Computed values

orthorhombic ordered Zn0.2Cd0.8Se0.2Te0.8 (Imm2) by HSE06 -> volume per atom 32.7 Å3/atom
orthorhombic ordered Zn0.5Cd0.5Se (Cmmm) by HSE06 -> volume per atom 27.3 Å3/atom
orthorhombic CaAuAs (Amm2) by LDA -> volume per atom 21.6 Å3/atom
rhombohedral BeHg3TeS3 (R3m) by PET-MAD-S 1.6 (machine-learned potential) -> volume per atom 24.8 Å3/atom